1. MnGeTeO6 (space group P-31c): r2SCAN+U manganese 3d occupation number per atom 5.1, manganese 3d band centre (filled states only, valence band top at zero) -1.77 eV, germanium 4s occupation number per atom 0.6, germanium 4s band centre (filled states only, valence band top at zero) -8.32 eV, germanium 4p occupation number per atom 0.9, germanium 4p band centre (filled states only, valence band top at zero) -5.34 eV
2. CuCo3(PO4)4 (space group Pm): r2SCAN+U oxygen 2p occupation number per atom 5.0, oxygen 2p band centre (filled states only, valence band top at zero) -3.05 eV